Calculated properties

## amorphous Ga₂O₃, O atom (bonded to 3 Ga; 2.74 Å from the defect) at interstitial H (charge -1; as H on metal; nearest metals Ga at 1.7 Å, Ga at 1.9 Å, Ga at 2.8 Å, Ga at 3.2 Å and Ga at 3.3 Å)
r²SCAN results
remark: such values missed their lab check; a learned potential made the glass; usually not the lowest form at this charge
nuclear quadrupole coupling constant C_Q of ¹⁷O: 6.59 MHz
asymmetry parameter η of the electric field gradient tensor: 0.10

## argutite (GeO₂), As–H complex (As_{Ge}–Hᵢ), charge 0, C1 symmetry, local vibrational mode: the highest of 2, mainly a stretch of O-H
r²SCAN results
fraction of the mode's kinetic energy localized on the defect's H atom: 0.94
squared amplitude of the normalised mass-weighted eigenvector on one O atom at a distance of 0.98 Å from the defect H: 0.06
inclination to the c axis of the motion of the hydrogen atom in the defect: 86 degrees